Relaxed structures from a DFT study of Mg on Ga's site at the Ga core of the Frank partial of vacancy type in GaAs (F-43m)

They can include metastable forms and reference structures, such as a clean host or a free molecule. Learned potentials proposed many of the starting structures, and made any amorphous part.

The defect in the dipole's cell (As308Ga307Mg, charge -1), relaxed in r2SCAN:
616
Lattice="21.3215 -21.2769 -1.8854 20.0624 21.2769 1.9412 0 0 16.0337" pbc="T T T"
Ga 26.281 -11.045 0.03
As 26.279 -8.589 0.035
Ga 28.526 -7.624 0.011
As 33.076 -7.462 0.025
Ga 7.862 -6.637 0.043
As 28.464 -5.219 0.04
Ga 24.004 -4.543 0.043
As 7.913 -4.167 0.031
Ga 30.525 -3.943 0.016
Ga 10.276 -3.613 -0.032
Ga 3.347 -2.957 0.029
As 24.11 -2.109 0.04
Ga 29.581 -1.719 0.01
Ga 26.38 -1.231 0.024
As 3.494 -0.471 0.042
As 37.698 -0.361 0.049
As 19.103 -18.344 0.09
Ga 21.487 -17.582 0.094
As 21.579 -15.118 0.072
Ga 23.934 -14.34 0.06
Ga 16.944 -14.096 0.078
As 23.963 -11.877 0.05
As 16.998 -11.631 0.071
Ga 19.344 -10.946 0.065
Ga 12.427 -10.397 0.078
As 19.375 -8.496 0.063
As 12.443 -7.942 0.09
Ga 21.698 -7.753 0.053
Ga 14.811 -7.386 0.059
Ga 35.286 -6.242 0.069
As 21.703 -5.308 0.054
As 14.845 -4.955 0.061
Ga 17.191 -4.326 0.066
As 35.304 -3.754 0.07
Ga 37.619 -2.875 0.081
As 17.248 -1.908 0.089
Ga 19.564 -1.173 0.068
Ga 12.703 -0.592 0.094
Ga 14.958 2.116 0.216
As 12.602 1.739 0.87
Ga 9.473 7.57 1.787
As 7.358 6.184 1.938
As 14.094 7.652 1.924
As 9.536 10.025 1.874
As 16.306 11.022 1.948
Ga 11.692 11.338 1.915
Ga 27.456 -14.289 2.035
As 27.472 -11.789 2.04
Ga 29.687 -10.623 2.011
As 29.76 -8.164 2.03
Ga 25.144 -7.768 2.042
Ga 31.899 -6.786 2.029
As 25.132 -5.317 2.05
Ga 27.388 -4.386 2.041
As 31.887 -4.28 2.026
As 4.504 -3.833 2.031
Ga 6.891 -3.163 2.033
Ga 34.098 -2.975 2.04
As 27.733 -1.959 2.033
Ga 22.999 -1.251 2.048
As 7.171 -0.65 2.023
As 34.08 -0.31 2.027
Ga 4.809 0.318 2.021
Ga 38.941 0.449 2.041
Ga 31.891 0.985 2.024
As 22.994 1.177 2.044
Ga 25.305 1.949 2.032
As 4.966 2.819 2.01
As 32.159 3.478 2.018
Ga 7.373 3.609 2.017
Ga 34.541 4.048 2.03
As 25.304 4.357 2.023
As 18.54 4.521 2.043
Ga 27.65 4.924 2.019
Ga 20.828 5.302 2.025
As 34.647 6.533 2.017
As 27.725 7.36 2.005
As 20.846 7.741 1.992
Ga 30.101 7.873 2.012
Ga 23.16 8.479 1.996
Ga 16.338 8.583 1.962
As 30.121 10.329 2.001
As 23.187 10.923 1.982
Ga 25.525 11.605 1.989
Ga 18.609 11.868 1.964
As 25.56 14.053 1.977
As 18.632 14.323 1.953
Ga 20.97 15.105 1.966
As 21.041 17.565 1.957
As 22.677 -18.408 2.103
Ga 17.934 -17.493 2.093
As 25.115 -15.148 2.067
As 18.059 -15.011 2.081
Ga 20.419 -14.278 2.078
As 20.475 -11.814 2.068
As 13.542 -11.328 2.072
Ga 22.81 -11.046 2.057
Ga 15.895 -10.713 2.074
As 22.834 -8.588 2.055
As 15.919 -8.262 2.075
As 8.956 -7.562 2.055
Ga 18.266 -7.621 2.068
Ga 11.305 -6.958 2.063
As 18.291 -5.184 2.071
As 11.322 -4.474 2.069
Ga 20.605 -4.453 2.06
Ga 13.73 -4.111 2.066
As 20.691 -2.017 2.061
As 13.707 -1.717 2.075
Ga 16.085 -1.075 2.08
As 16.259 1.315 2.092
Ga 18.527 2.092 2.061
Ga 13.996 5.26 2.127
As 11.571 4.745 2.536
As 12.747 1.499 3.386
As 10.849 6.881 3.663
Ga 12.898 8.275 3.907
As 12.894 10.704 3.926
As 15.153 14.228 3.949
As 19.966 20.875 3.949
Ga 26.273 -11.04 4.045
As 26.28 -8.581 4.047
As 12.444 -7.931 4.045
Ga 28.514 -7.584 4.025
As 33.074 -7.471 4.039
As 28.496 -5.186 4.039
Ga 30.56 -3.889 4.031
Ga 3.356 -2.96 4.031
Ga 29.553 -1.703 4.012
Ga 26.375 -1.24 4.042
As 3.5 -0.475 4.001
Ga 1.157 0.395 3.995
As 30.541 0.498 4.034
Ga 35.353 0.51 4.027
As 26.402 1.143 4.047
Ga 21.865 2.017 4.048
Ga 15.044 2.11 4.027
As 8.554 2.615 4.045
As 35.615 3.048 4.032
Ga 3.745 3.651 3.996
As 28.738 4.114 4.043
As 21.917 4.451 4.036
Ga 31.127 4.476 4.036
Ga 24.225 5.19 4.042
Ga 17.434 5.344 4.045
As 31.208 6.938 4.018
Ga 33.571 7.489 4.023
As 24.273 7.621 4.001
As 17.44 7.776 3.986
Ga 26.612 8.275 3.988
Ga 19.736 8.585 3.998
As 26.641 10.71 3.986
As 19.748 11.033 3.974
Ga 29.013 11.255 4.002
Ga 15.137 11.76 3.959
Ga 22.074 11.797 3.983
As 22.118 14.253 3.972
Ga 24.47 14.97 3.983
Ga 17.464 15.126 3.96
As 17.521 17.595 3.957
Ga 19.877 18.396 3.965
As 19.103 -18.346 4.102
Ga 21.489 -17.585 4.107
As 21.577 -15.12 4.085
Ga 23.933 -14.342 4.075
Ga 16.94 -14.107 4.082
As 23.958 -11.877 4.063
As 16.996 -11.64 4.075
Ga 19.342 -10.95 4.073
Ga 12.431 -10.384 4.06
As 19.375 -8.5 4.07
Ga 21.697 -7.756 4.061
Ga 14.809 -7.367 4.084
Ga 7.855 -6.632 4.059
Ga 35.281 -6.272 4.057
As 21.701 -5.311 4.064
As 14.834 -4.93 4.093
Ga 24.001 -4.545 4.055
Ga 17.184 -4.323 4.075
As 7.899 -4.159 4.062
As 35.282 -3.745 4.066
Ga 37.639 -2.857 4.062
As 24.104 -2.112 4.055
As 17.247 -1.905 4.066
Ga 19.561 -1.167 4.055
Ga 12.708 -0.786 4.135
As 37.707 -0.356 4.051
Ga 8.245 0.115 4.147
As 19.565 1.263 4.09
As 15.172 4.502 4.087
Ga 10.267 -3.638 4.176
Ga 11.029 3.093 4.251
As 10.352 -1.22 4.816
Ga 28.618 1.821 4.799
Ga 9.557 7.331 5.786
As 9.597 9.877 5.831
As 7.346 6.148 5.901
As 13.995 7.518 5.94
Ga 11.689 11.312 5.925
Ga 27.491 -14.309 6.048
As 27.487 -11.804 6.036
Ga 29.717 -10.666 5.957
As 29.773 -8.189 6.003
Ga 31.897 -6.784 6.038
Ga 27.411 -4.378 6.046
As 31.885 -4.272 6.045
As 4.474 -3.849 6.042
As 27.749 -1.951 6.045
As 34.13 -0.34 6.048
Ga 4.663 0.339 6.03
Ga 31.937 0.864 6.039
Ga 25.228 1.909 6.039
As 4.95 2.822 6
As 32.153 3.41 6.03
Ga 7.373 3.602 6.018
Ga 34.526 4.02 6.034
As 25.344 4.339 6.028
Ga 27.675 5.058 6.025
Ga 20.812 5.29 6.042
As 34.644 6.512 6.026
As 27.71 7.457 6.012
As 20.859 7.732 5.998
Ga 30.105 7.884 6.015
Ga 16.253 8.507 5.983
Ga 23.17 8.48 6.003
As 30.129 10.339 6.007
As 23.189 10.921 5.989
As 16.288 10.966 5.966
Ga 25.531 11.586 5.996
Ga 18.594 11.839 5.977
As 25.561 14.039 5.989
As 18.63 14.301 5.965
Ga 20.969 15.094 5.974
As 21.051 17.557 5.966
As 22.689 -18.406 6.114
Ga 17.931 -17.491 6.103
As 25.134 -15.148 6.075
As 18.056 -15.009 6.09
Ga 20.415 -14.277 6.086
As 20.474 -11.812 6.077
As 13.531 -11.308 6.076
Ga 22.808 -11.042 6.067
Ga 15.893 -10.727 6.078
As 22.836 -8.584 6.064
As 15.919 -8.282 6.076
Ga 25.146 -7.761 6.052
As 8.97 -7.569 6.06
Ga 18.263 -7.626 6.074
Ga 11.354 -7.087 6.077
As 25.149 -5.31 6.054
As 18.282 -5.192 6.076
As 11.407 -4.66 6.084
Ga 20.594 -4.458 6.065
Ga 13.743 -4.009 6.1
Ga 6.837 -3.164 6.064
Ga 34.073 -2.959 6.055
As 20.66 -2.025 6.067
As 13.856 -1.566 6.142
Ga 22.972 -1.26 6.055
Ga 16.206 -1.033 6.087
As 6.923 -0.634 6.084
Ga 38.952 0.447 6.059
As 22.947 1.167 6.051
As 16.06 1.368 6.133
Ga 18.393 2.107 6.079
As 18.512 4.532 6.069
Ga 13.901 5.072 6.075
As 12.107 3.432 6.386
As 10.382 -1.184 7.342
Ga 28.619 1.823 7.273
As 10.703 6.864 7.843
Ga 12.832 8.2 7.936
As 12.875 10.659 7.935
Ga 26.286 -11.04 8.045
As 26.289 -8.583 8.049
Ga 28.539 -7.617 8.025
As 28.51 -5.209 8.037
As 7.915 -4.168 8.05
Ga 10.277 -3.613 7.986
Ga 3.356 -2.957 8.045
Ga 26.372 -1.235 8.042
Ga 8.332 0.211 7.964
Ga 1.155 0.396 8.036
As 30.54 0.498 8.042
As 26.402 1.148 8.033
As 8.584 2.824 8.046
As 35.615 3.045 8.039
Ga 3.765 3.652 8.005
As 28.737 4.12 8.012
As 21.925 4.449 8.041
Ga 31.127 4.478 8.02
Ga 24.229 5.189 8.016
As 31.208 6.94 8.017
Ga 33.567 7.503 8.021
As 24.27 7.62 8.013
As 17.452 7.769 7.982
Ga 26.61 8.272 8.033
Ga 19.744 8.579 7.992
As 26.637 10.706 8.012
As 19.753 11.026 7.981
Ga 29.007 11.252 8.008
Ga 15.114 11.749 7.957
Ga 22.075 11.79 7.991
As 15.144 14.233 7.952
As 22.113 14.244 7.981
Ga 24.46 14.958 7.988
Ga 17.463 15.123 7.964
As 17.507 17.596 7.956
Ga 19.878 18.399 7.965
As 19.992 20.879 7.956
As 19.104 -18.343 8.108
Ga 21.488 -17.581 8.11
As 21.58 -15.117 8.089
Ga 23.936 -14.338 8.076
Ga 16.943 -14.097 8.093
As 23.966 -11.874 8.066
As 16.998 -11.631 8.086
Ga 19.343 -10.946 8.081
Ga 12.426 -10.397 8.094
As 19.374 -8.497 8.078
As 12.442 -7.942 8.106
Ga 21.696 -7.753 8.068
As 33.068 -7.458 8.052
Ga 14.81 -7.386 8.076
Ga 7.863 -6.637 8.06
Ga 35.279 -6.27 8.069
As 21.699 -5.308 8.066
As 14.844 -4.956 8.078
Ga 23.997 -4.542 8.051
Ga 17.188 -4.326 8.084
Ga 30.562 -3.891 8.061
As 35.282 -3.744 8.05
Ga 37.64 -2.858 8.073
As 24.102 -2.109 8.054
As 17.247 -1.908 8.106
Ga 29.554 -1.704 8.057
Ga 19.561 -1.173 8.085
Ga 12.704 -0.596 8.111
As 3.495 -0.471 8.059
As 37.708 -0.357 8.067
Ga 35.353 0.508 8.07
As 19.571 1.257 8.054
Ga 21.869 2.015 8.056
As 15.115 4.516 8.118
Ga 17.392 5.342 8.08
Ga 14.96 2.114 8.233
Ga 10.728 4.362 8.159
As 12.605 1.734 8.886
Ga 9.472 7.571 9.804
As 14.095 7.649 9.94
As 9.532 10.027 9.893
Ga 11.688 11.334 9.93
Ga 29.686 -10.623 10.033
As 29.76 -8.164 10.048
As 25.133 -5.316 10.05
Ga 27.388 -4.386 10.027
As 27.733 -1.959 10.043
As 7.171 -0.65 10.04
Ga 4.809 0.318 10.038
Ga 25.305 1.949 10.049
As 4.966 2.82 10.027
As 32.158 3.478 10.041
Ga 7.373 3.61 10.034
Ga 34.541 4.048 10.033
As 25.304 4.357 10.039
Ga 27.65 4.925 10.037
Ga 20.829 5.301 10.044
As 7.358 6.185 9.955
As 34.647 6.533 10.025
As 27.724 7.36 10.021
As 20.847 7.74 10.011
Ga 30.101 7.872 10.02
Ga 23.161 8.479 10.014
Ga 16.342 8.575 9.977
As 30.12 10.329 10.014
As 23.188 10.922 10
As 16.313 11.012 9.963
Ga 25.527 11.605 10.006
Ga 18.615 11.862 9.98
As 25.562 14.053 9.996
As 18.639 14.317 9.971
Ga 20.977 15.102 9.982
As 21.052 17.562 9.972
As 22.675 -18.408 10.12
Ga 17.943 -17.475 10.109
As 25.115 -15.148 10.084
As 18.065 -14.999 10.097
Ga 20.424 -14.271 10.094
Ga 27.456 -14.289 10.052
As 20.478 -11.809 10.084
As 27.471 -11.789 10.057
As 13.544 -11.326 10.087
Ga 22.813 -11.043 10.073
Ga 15.897 -10.71 10.09
As 22.836 -8.585 10.068
As 15.919 -8.26 10.091
Ga 25.145 -7.767 10.054
As 8.956 -7.563 10.072
Ga 18.267 -7.619 10.084
Ga 11.305 -6.958 10.081
Ga 31.899 -6.786 10.067
As 18.291 -5.183 10.088
As 11.322 -4.475 10.087
Ga 20.605 -4.452 10.076
As 31.887 -4.28 10.069
Ga 13.731 -4.112 10.084
As 4.504 -3.834 10.05
Ga 6.891 -3.164 10.051
Ga 34.098 -2.974 10.072
As 20.691 -2.016 10.078
As 13.708 -1.718 10.092
Ga 22.999 -1.25 10.064
Ga 16.085 -1.076 10.098
As 34.08 -0.31 10.069
Ga 38.942 0.449 10.078
Ga 31.891 0.985 10.052
As 22.994 1.178 10.061
As 16.26 1.314 10.11
Ga 18.527 2.091 10.08
As 18.541 4.52 10.062
Ga 13.996 5.257 10.143
As 11.57 4.745 10.552
As 12.747 1.499 11.403
As 10.849 6.882 11.679
Ga 12.898 8.276 11.921
As 12.894 10.704 11.939
Ga 28.502 -7.591 12.039
As 28.45 -5.197 12.036
As 35.3 -3.754 12.047
Ga 3.348 -2.96 12.046
As 3.499 -0.475 12.017
Ga 1.156 0.394 12.014
Ga 15.044 2.11 12.045
As 35.627 3.089 12.037
Ga 3.743 3.651 12.013
Ga 31.122 4.5 12.047
As 31.208 6.955 12.029
Ga 33.574 7.491 12.036
As 24.273 7.62 12.019
As 17.44 7.776 12.005
Ga 26.613 8.275 12.005
Ga 19.736 8.585 12.016
As 26.641 10.71 12.004
As 19.749 11.033 11.993
Ga 29.014 11.254 12.017
Ga 15.136 11.761 11.963
Ga 22.074 11.796 12.001
As 15.152 14.228 11.956
As 22.119 14.253 11.991
Ga 24.47 14.97 12
Ga 17.463 15.126 11.97
As 17.52 17.596 11.958
Ga 19.876 18.396 11.968
As 19.966 20.875 11.965
As 19.1 -18.345 12.119
Ga 21.484 -17.586 12.124
As 21.577 -15.121 12.102
Ga 23.931 -14.344 12.091
Ga 16.944 -14.096 12.099
As 23.956 -11.879 12.08
As 17 -11.632 12.092
Ga 26.269 -11.044 12.061
Ga 19.346 -10.945 12.089
Ga 12.434 -10.385 12.077
As 26.27 -8.586 12.061
As 19.378 -8.496 12.086
As 12.445 -7.931 12.062
Ga 21.701 -7.753 12.076
As 33.08 -7.475 12.066
Ga 14.81 -7.366 12.102
Ga 7.855 -6.633 12.076
Ga 35.286 -6.243 12.056
As 21.707 -5.309 12.077
As 14.836 -4.93 12.111
Ga 24.008 -4.544 12.063
Ga 17.187 -4.323 12.093
As 7.899 -4.16 12.08
Ga 30.522 -3.941 12.075
Ga 37.616 -2.874 12.055
As 24.111 -2.11 12.068
As 17.248 -1.905 12.084
Ga 29.58 -1.717 12.059
Ga 19.563 -1.168 12.074
Ga 26.383 -1.236 12.059
As 37.697 -0.359 12.07
As 30.555 0.497 12.067
Ga 35.359 0.57 12.063
As 26.406 1.146 12.062
As 19.567 1.262 12.109
Ga 21.867 2.016 12.067
As 8.553 2.615 12.062
As 28.738 4.114 12.059
As 15.172 4.502 12.105
As 21.918 4.45 12.055
Ga 24.225 5.19 12.06
Ga 17.434 5.344 12.064
Ga 10.266 -3.638 12.194
Ga 12.708 -0.785 12.152
Ga 8.245 0.114 12.164
Ga 11.028 3.092 12.266
As 10.351 -1.219 12.832
Ga 28.625 1.819 12.815
Ga 9.557 7.331 13.804
As 9.6 9.875 13.849
As 7.346 6.147 13.918
Ga 11.692 11.316 13.94
Ga 29.708 -10.679 13.975
As 29.746 -8.213 14.019
Ga 4.661 0.338 14.047
As 4.949 2.821 14.016
As 32.146 3.47 14.046
Ga 7.372 3.601 14.034
As 25.345 4.339 14.046
Ga 27.676 5.057 14.042
As 34.649 6.526 14.043
As 13.994 7.521 13.956
As 27.711 7.457 14.029
As 20.859 7.733 14.016
Ga 30.105 7.89 14.032
Ga 16.25 8.515 13.998
Ga 23.17 8.48 14.021
As 30.129 10.343 14.024
As 23.188 10.922 14.007
As 16.282 10.976 13.98
Ga 25.531 11.586 14.014
Ga 18.588 11.845 13.992
As 25.56 14.039 14.008
As 18.622 14.307 13.982
Ga 20.963 15.096 13.989
As 21.039 17.559 13.981
As 22.686 -18.408 14.131
Ga 17.94 -17.474 14.12
As 25.131 -15.151 14.092
As 18.062 -14.997 14.107
Ga 20.419 -14.271 14.103
Ga 27.488 -14.314 14.065
As 20.475 -11.808 14.094
As 27.481 -11.811 14.053
As 13.534 -11.305 14.095
Ga 22.809 -11.041 14.084
Ga 15.895 -10.724 14.096
As 22.835 -8.583 14.081
As 15.922 -8.279 14.094
Ga 25.144 -7.763 14.068
As 8.97 -7.569 14.078
Ga 18.266 -7.624 14.092
Ga 11.354 -7.087 14.094
Ga 31.85 -6.819 14.055
As 25.139 -5.313 14.071
As 18.288 -5.19 14.094
As 11.408 -4.66 14.101
Ga 20.602 -4.459 14.082
Ga 27.399 -4.385 14.063
As 31.825 -4.374 14.061
Ga 13.743 -4.008 14.118
As 4.467 -3.849 14.059
Ga 6.832 -3.165 14.081
Mg 33.983 -2.856 14.074
As 20.666 -2.025 14.085
As 27.747 -1.958 14.062
Ga 22.981 -1.262 14.072
Ga 16.206 -1.033 14.105
As 6.922 -0.635 14.101
As 34.135 -0.193 14.064
Ga 38.946 0.442 14.076
Ga 31.964 0.949 14.056
As 22.95 1.166 14.068
Ga 25.232 1.908 14.057
Ga 18.393 2.108 14.097
Ga 34.532 4.037 14.051
As 18.511 4.533 14.087
Ga 13.899 5.074 14.091
Ga 20.812 5.291 14.059
As 13.856 -1.565 14.159
As 16.06 1.369 14.151
As 12.109 3.43 14.401
Ga 28.625 1.82 15.291
As 10.382 -1.183 15.359
As 10.704 6.861 15.86
Ga 8.331 0.211 15.98
As 30.553 0.497 16.043
Ga 3.762 3.65 16.022
As 28.738 4.12 16.03
Ga 31.123 4.502 16.043
Ga 24.23 5.189 16.033
As 31.208 6.956 16.04
Ga 33.57 7.506 16.041
As 24.271 7.62 16.03
As 17.448 7.776 15.998
Ga 12.832 8.202 15.953
Ga 19.741 8.584 16.009
As 12.876 10.66 15.952
As 26.637 10.706 16.029
As 19.747 11.03 15.998
Ga 29.008 11.252 16.028
Ga 15.109 11.767 15.974
Ga 22.071 11.793 16.007
As 15.132 14.248 15.968
As 22.107 14.247 15.997
Ga 24.455 14.959 16.004
Ga 17.45 15.135 15.98
As 17.489 17.606 15.972
Ga 19.859 18.397 15.982
As 19.988 20.877 15.973
Ga 1.153 0.394 16.051
Ga 35.36 0.567 16.067
As 26.407 1.151 16.051
As 19.572 1.257 16.07
Ga 21.87 2.014 16.072
As 8.584 2.824 16.062
As 35.626 3.085 16.067
As 21.926 4.448 16.057
As 15.113 4.519 16.134
Ga 17.39 5.348 16.096
Ga 26.611 8.272 16.05
Ga 10.731 4.357 16.176
